Computed values

1T-TiSe2 (P-3m1), +3% biaxial strain in the (0001) plane by DFT-LDA (remark: without LO-TO splitting) → highest Γ-point phonon frequency 294 1/cm
β-Si3N4 (No. 176), +3.6% biaxial strain in the (0001) plane, other dimensions held by GGA-PBEsol → total (electronic + ionic) dielectric constant 8.5; vs measured: unstrained Si3N4 (β, P63/m): static permittivity = 7.9 (ceramic, 298 K)
SnSiO4 (P2), -4.5% uniaxial strain along [010] by GGA-PBE → electron effective mass 0.45 m0
Ti4CoIr3Sb4 (No. 215) by GGA-PBEsol → atomic volume 18.4 Å³/atom